Crystal & System & Functional & Remark & Result \\
\hline
2×1 reconstruction of the Si0.5Ge0.5 (100) surface terminated with one hydrogen per dimerized atom & reaction Si-H* + MoF6 → Si-MoF5* + HF, supercell area 1.22 nm², p_gas = 10 Pa & transition-state theory on optB88-vdW//r2SCAN+rVV10 & r2SCAN+rVV10 missed its lab check on sticking probabilities; a higher saddle may lie on the way; a structure isn't fully relaxed; an electron probably moves on adsorption; one random arrangement of the alloy; with estimated vibrations & log10 of the net turnover frequency in s⁻¹ at 150 °C, neglecting competing reactions -5.7; log10 of the net turnover frequency in s⁻¹ at 250 °C, neglecting competing reactions -4.3; log10 of the net turnover frequency in s⁻¹ at 350 °C, neglecting competing reactions -3.4; log10 of the net turnover frequency in s⁻¹ at 450 °C, neglecting competing reactions -2.7 \\
NiAl (110), bare & reaction Hf(MeCp)2Me(OMe) → C14H19HfO* + H* (by C-H scission; Hf(MeCp)2Me(OMe) = methoxo(methyl)bis(methylcyclopentadienyl)hafnium), supercell area 0.92 nm², p_gas = 10 Pa & transition-state theory on optB88-vdW//r2SCAN+rVV10 & r2SCAN+rVV10 missed its lab check on sticking probabilities; assumes that the H is carried off & log10 of the net turnover frequency in s⁻¹ at 150 °C, neglecting competing reactions -1.2; log10 of the net turnover frequency in s⁻¹ at 250 °C, neglecting competing reactions -1.6; log10 of the net turnover frequency in s⁻¹ at 350 °C, neglecting competing reactions -1.9; log10 of the net turnover frequency in s⁻¹ at 450 °C, neglecting competing reactions -2.0 \\
bare TiN(100) & reaction MoCl5 → MoCl4* + Cl* at a full inhibitor layer of diethyl disulfide (bound by Et2S2 → 2 C2H5S*; 2.8 per nm²), 1.78 nm² cell, gas at 10 Pa & transition-state theory on r2SCAN+rVV10 & not checked against measurements; from a constrained structure, not a true saddle; its electronic state is in doubt; other bonds change too; the adsorbed precursor is ionized, so this holds only at about one per cell; the product can fall back, so it assumes a further step that takes 1 s; the top may be a constrained point on the way into the layer; with estimated vibrations & log10 of the net turnover frequency in s⁻¹ at 250 °C, neglecting competing reactions 4.1; log10 of the net turnover frequency in s⁻¹ at 400 °C, neglecting competing reactions 1.4; log10 of the net turnover frequency in s⁻¹ at 550 °C, neglecting competing reactions -1.6 \\
amorphous SiO2 with 4.1×10¹⁴ OH/cm² & reaction O-H* + Ru(EtCp)2 → O-Ru(EtCp)* + EtCpH (Ru(EtCp)2 = bis(ethylcyclopentadienyl)ruthenium) at a full inhibitor layer of acetic acid (bound by AcOH + OH* → C2H3O2* + H2O; 3.4 per nm²), less one molecule per cell,, supercell area 1.45 nm², p_gas = 10 Pa & transition-state theory on optB88-vdW//r2SCAN+rVV10 & not checked against measurements; one patch of a glass that a learned potential made; the slab has a lower form; with estimated vibrations & log10 of the net turnover frequency in s⁻¹ at 150 °C, neglecting competing reactions -13.7; log10 of the net turnover frequency in s⁻¹ at 250 °C, neglecting competing reactions -11.7 \\
OH-terminated disordered RuO2 layer on Ru(0001) at 3.8 OH/nm², modelling native ruthenium oxide & reaction C4H12NOSi* + H2 → C4H13NOSi + H* at a full inhibitor layer of bis(dimethylamino)dimethylsilane (bound by SiMe2(NMe2)2 + H* → SiC4H12N* + C2H7N; 1.9 per nm²), supercell area 1.57 nm², p_gas = 10 Pa & transition-state theory on optB88-vdW//r2SCAN+rVV10 & r2SCAN+rVV10 missed its lab check on layers' densities and losses; its electronic state is in doubt; one patch of a glass that a learned potential made; the loss may only thin the layer; the reference surface relaxed to a lower form; the surface rearranged as it relaxed & log10 of the net turnover frequency in s⁻¹ at 150 °C, neglecting competing reactions -4.7; log10 of the net turnover frequency in s⁻¹ at 250 °C, neglecting competing reactions -2.0; log10 of the net turnover frequency in s⁻¹ at 350 °C, neglecting competing reactions -0.3; log10 of the net turnover frequency in s⁻¹ at 450 °C, neglecting competing reactions 0.9 \\
clean Ru(0001) surface & reaction Ru(EtCp)2 → C14H17Ru* + H* (by C-H scission; Ru(EtCp)2 = bis(ethylcyclopentadienyl)ruthenium) at a full inhibitor layer of benzenethiol (bound by PhSH → C6H5S* + ½ H2; 1.9 per nm²), supercell area 1.57 nm², p_gas = 10 Pa & transition-state theory on optB88-vdW//r2SCAN+rVV10 & not checked against measurements; assumes that the H is carried off; the inhibitors move aside, over an unknown barrier; with estimated vibrations & log10 of the net turnover frequency in s⁻¹ at 150 °C, neglecting competing reactions -2.5; log10 of the net turnover frequency in s⁻¹ at 250 °C, neglecting competing reactions -2.4; log10 of the net turnover frequency in s⁻¹ at 350 °C, neglecting competing reactions -2.2 \\
hydroxylated h-La2O3(0001) with 10.0 OH nm⁻² & reaction Ru(tmm)(CO)3 → RuC7H6O3* (in which the surface's O-H bond parts; Ru(tmm)(CO)3 = tricarbonyl(trimethylenemethane)ruthenium) at a full inhibitor layer of butanethiol (bound by BuSH + OH* → C4H9S* + H2O; 5.8 per nm²), less one molecule per cell,, supercell area 1.20 nm², p_gas = 10 Pa & transition-state theory on rev-vdW-DF2//r2SCAN+rVV10 & not checked against measurements; a higher saddle may lie on the way; an unconfirmed saddle; other bonds change too; the product can fall back, so it assumes a further step that takes 1 s; the slab has a lower form; the surface has many forms, and lower ones may exist; with estimated vibrations & log10 of the net turnover frequency in s⁻¹ at 150 °C, neglecting competing reactions -35.9; log10 of the net turnover frequency in s⁻¹ at 250 °C, neglecting competing reactions -31.9; log10 of the net turnover frequency in s⁻¹ at 350 °C, neglecting competing reactions -29.2 \\
clean Cu(110) surface & reaction Ru(EtCp)2 → Ru(EtCp)* + EtCp* (Ru(EtCp)2 = bis(ethylcyclopentadienyl)ruthenium) at a full inhibitor layer of (dimethylamino)trimethylsilane (bound by SiMe3(NMe2) → SiC5H14N* + ½ H2; 1.9 per nm²), supercell area 1.08 nm², p_gas = 10 Pa & transition-state theory on rev-vdW-DF2//r2SCAN+rVV10 & not checked against measurements; a surface atom is drawn up, over an unknown barrier; from a constrained structure, not a true saddle; the final products' energy is unknown; the inhibitors move aside, over an unknown barrier; with estimated vibrations & log10 of the net turnover frequency in s⁻¹ at 150 °C, neglecting competing reactions -39.0; log10 of the net turnover frequency in s⁻¹ at 250 °C, neglecting competing reactions -31.7; log10 of the net turnover frequency in s⁻¹ at 350 °C, neglecting competing reactions -26.7 \\
Si(100)(2×1) saturated with one NH2/H pair per dimer (all NH2 on one side of the row) & reaction Si-H* + Ru(tmm)(CO)3 → Si-Ru(CO)3(tmm·H)* (Ru(tmm)(CO)3 = tricarbonyl(trimethylenemethane)ruthenium), supercell area 1.18 nm², p_gas = 10 Pa & transition-state theory on HSE06-D3(BJ)//r2SCAN+rVV10 & r2SCAN+rVV10 missed its lab check on sticking probabilities; from a constrained structure, not a true saddle; the product can fall back, so it assumes a further step that takes 1 s; with estimated vibrations & log10 of the net turnover frequency in s⁻¹ at 150 °C, neglecting competing reactions -15.4; log10 of the net turnover frequency in s⁻¹ at 250 °C, neglecting competing reactions -12.7; log10 of the net turnover frequency in s⁻¹ at 350 °C, neglecting competing reactions -10.8; log10 of the net turnover frequency in s⁻¹ at 450 °C, neglecting competing reactions -9.9 \\
amorphous HfO2 with 6.7 OH per nm² & reaction MoCp2H2 → MoH(C5H5)2* + H* (MoCp2H2 = bis(cyclopentadienyl)dihydridomolybdenum), 1.19 nm² cell, gas at 10 Pa & transition-state theory on r2SCAN+rVV10 & this method missed its lab check on sticking probabilities; from a constrained structure, not a true saddle; one patch of a glass that a learned potential made; the product can fall back, so it assumes a further step that takes 1 s; with estimated vibrations & log10 of the net turnover frequency in s⁻¹ at 150 °C, neglecting competing reactions -18.5; log10 of the net turnover frequency in s⁻¹ at 250 °C, neglecting competing reactions -16.4; log10 of the net turnover frequency in s⁻¹ at 350 °C, neglecting competing reactions -16.1; log10 of the net turnover frequency in s⁻¹ at 450 °C, neglecting competing reactions -15.9 \\
amorphous Al2O3 with 7.2×10¹⁴ OH/cm² & reaction [C7H5O2]* + MoCl5 → Cl* + [C7H5O2]MoCl4* at a full inhibitor layer of benzoic acid (bound by PhCOOH + OH* → C7H5O2* + H2O; 4.5 per nm²), supercell area 1.11 nm², p_gas = 10 Pa & transition-state theory on optB88-vdW//r2SCAN+rVV10 & not checked against measurements; from a constrained structure, not a true saddle; one patch of a glass that a learned potential made; the final products' energy is unknown; the slab has a lower form; with estimated vibrations & log10 of the net turnover frequency in s⁻¹ at 250 °C, neglecting competing reactions -34.5; log10 of the net turnover frequency in s⁻¹ at 400 °C, neglecting competing reactions -27.3; log10 of the net turnover frequency in s⁻¹ at 550 °C, neglecting competing reactions -22.8 \\
clean W(110) surface & reaction [C8H20NSi]* + Hf(NMe2)4 → NMe2* + [C8H20NSi]Hf(NMe2)3* (Hf(NMe2)4 = tetrakis(dimethylamido)hafnium) at a full inhibitor layer of (tert-butyl)(dimethylamino)dimethylsilane (bound by SiMe2(tBu)(NMe2) → SiC8H20N* + ½ H2; 2.0 per nm²), supercell area 1.48 nm², p_gas = 10 Pa & transition-state theory on rev-vdW-DF2//r2SCAN+rVV10 & not checked against measurements; from a constrained structure, not a true saddle; the final products' energy is unknown; with estimated vibrations & log10 of the net turnover frequency in s⁻¹ at 150 °C, neglecting competing reactions -49.2; log10 of the net turnover frequency in s⁻¹ at 250 °C, neglecting competing reactions -41.1; log10 of the net turnover frequency in s⁻¹ at 350 °C, neglecting competing reactions -35.6 \\
clean Mo(110) surface & reaction Mo(CO)6 → Mo(CO)5* + CO* at a full inhibitor layer of hexanethiol (bound by HexSH → C6H13S* + ½ H2; 5.9 per nm²), supercell area 1.54 nm², p_gas = 10 Pa & transition-state theory on rev-vdW-DF2//r2SCAN+rVV10 & not checked against measurements; a structure isn't fully relaxed; from a constrained structure, not a true saddle; the final products' energy is unknown; the inhibitors move aside, over an unknown barrier; the top may be a constrained point on the way into the layer; with estimated vibrations & log10 of the net turnover frequency in s⁻¹ at 150 °C, neglecting competing reactions -61.7; log10 of the net turnover frequency in s⁻¹ at 250 °C, neglecting competing reactions -50.0; log10 of the net turnover frequency in s⁻¹ at 350 °C, neglecting competing reactions -42.0 \\
amorphous Ta2O5 with 4.7 OH nm⁻² after the reaction O-H* + MoO2Br2 → O-MoO2Br* + HBr & reaction MoO2Br* + H2 → MoHOBr(OH)*, supercell area 1.27 nm², p_gas = 10 Pa & transition-state theory on optB88-vdW//r2SCAN+rVV10 & not checked against measurements; one patch of a glass that a learned potential made; the precursor's own reaction is doubtful; the product can fall back, so it assumes a further step that takes 1 s; the reference surface relaxed to a lower form; the slab has a lower form; with estimated vibrations & log10 of the net turnover frequency in s⁻¹ at 150 °C, neglecting competing reactions -19.9; log10 of the net turnover frequency in s⁻¹ at 250 °C, neglecting competing reactions -18.4; log10 of the net turnover frequency in s⁻¹ at 350 °C, neglecting competing reactions -17.3; log10 of the net turnover frequency in s⁻¹ at 450 °C, neglecting competing reactions -16.5 \\
amorphous Si3N4 with 4.3 F and 4.3 NH per nm² & reaction Hf(MeCp)2Me(OMe) → Hf(MeCp)2(OMe)* + Me* (opening one of the surface's Si-N bonds; Hf(MeCp)2Me(OMe) = methoxo(methyl)bis(methylcyclopentadienyl)hafnium), 1.16 nm² cell, gas at 10 Pa & transition-state theory on HSE06-D3(BJ)//r2SCAN+rVV10 & r2SCAN+rVV10 missed its lab check on sticking probabilities; its edge-sharing tetrahedra may be unusually reactive; one patch of a glass that a learned potential made; the product can fall back, so it assumes a further step that takes 1 s; the saddle may be that of another motion; the slab has a lower form; with estimated vibrations & log10 of the net turnover frequency in s⁻¹ at 150 °C, neglecting competing reactions -7.1; log10 of the net turnover frequency in s⁻¹ at 250 °C, neglecting competing reactions -6.7; log10 of the net turnover frequency in s⁻¹ at 350 °C, neglecting competing reactions -7.5; log10 of the net turnover frequency in s⁻¹ at 450 °C, neglecting competing reactions -8.9 \\
wurtzite CoO(0001) with 5.7 bridging OH per nm² (a model of cobalt's native oxide) & reaction Ru(tmm)(CO)3 → Ru(tmm)(CO)2* + CO (Ru(tmm)(CO)3 = tricarbonyl(trimethylenemethane)ruthenium) at a full inhibitor layer of aniline (bound by aniline + OH* → C6H6N* + H2O; 3.6 per nm²), less one molecule per cell,, 1.40 nm² cell, gas at 10 Pa & transition-state theory on HSE06-D3(BJ)//r2SCAN+rVV10 & not checked against measurements; from a constrained structure, not a true saddle; other bonds change too; with estimated vibrations & log10 of the net turnover frequency in s⁻¹ at 150 °C, neglecting competing reactions -17.7; log10 of the net turnover frequency in s⁻¹ at 250 °C, neglecting competing reactions -14.5; log10 of the net turnover frequency in s⁻¹ at 350 °C, neglecting competing reactions -12.2 \\